amorphous InGaZnO4 with 6.9 OH per nm², surface Ga atom (bonded to 3 O, and to O of the adsorbate; 1.1 Å below the adsorbate-free surface's top heavy atom) beside the adsorbed product of the step O-AlMe(OiPr)* + H2O → O-Al(OH)(OiPr)* + CH4 (earlier: AlMe2(OiPr) monomer binds at O-H and loses Me as CH4), coverage 0.86 per nm² by HSE06 ΔSCF on r²SCAN+rVV10 geometries (remark: its lab check passed, but had no case like this; one small patch, and a learned potential made the glass; the surface is metastable, as it has a lower form; its calibration, in a metal, may not carry over; the product may have lower forms) => Ga 2p3/2 binding energy (referenced to the vacuum level of the adsorbate-free surface, calibrated to one measured line) 1122.70 eV